{"compound": "wurtzite CoO(0001) with 5.7 bridging OH per nm² (a model of cobalt's native oxide), carrying the product of MoOF4 → MoOF3* + F*", "system": "reaction MoOF3* + H2 → MoHOF2* + HF, 1.40 nm² cell", "method": "HSE06-D3(BJ)//r²SCAN+rVV10", "remark": "not checked against measurements; a lower path may exist; a spin crossing wasn't calculated; the precursor's own reaction is doubtful; the products lie above the transition state; the saddle covers only part of the step", "reaction barrier from the adsorbed state [eV]": 1.52, "apparent barrier (transition state vs. separated reactants) [eV]": 1.40}
{"compound": "amorphous MoO3 slab with a surface OH density of 4.1 per nm², modeling the native oxide on molybdenum", "system": "reaction Ru(tmm)(CO)3 → Ru(tmm)(CO)2* + CO (Ru(tmm)(CO)3 = tricarbonyl(trimethylenemethane)ruthenium) at a full inhibitor layer of butanethiol (bound by BuSH + OH* → C4H9S* + H2O; 4.1 per nm²), less one molecule per cell,, 1.46 nm² cell", "method": "optB88-vdW//r²SCAN+rVV10", "remark": "not checked against measurements; from a constrained structure, not a true saddle; one patch of a glass that a learned potential made", "apparent barrier (transition state vs. separated reactants) [eV]": 1.08, "reaction barrier from the adsorbed state [eV]": 2.14, "increase in TS energy caused by the inhibitor, relative to the uninhibited surface, each at its best site [eV]": 0.60}